{"compound": "initially clean Si(100)-p(2×2) (asymmetric dimers) with 6.8 F/nm² added", "system": "recoil ejection of SiF from the surface, SiF group with 3 Si–Si bonds to the solid and its Si at 1.51 Å below the outermost atom, launched as a whole along the outward normal, 1.18 nm² surface cell, T = 0 K", "method": "r2SCAN meta-GGA", "remark": "Bader's method divides the host's own bonds unreliably", "Bader charge on the kicked Si atom before the kick [e]": 0.82, "mean partial charge from Bader analysis on the silicon attached to it before momentum transfer [e]": 0.26}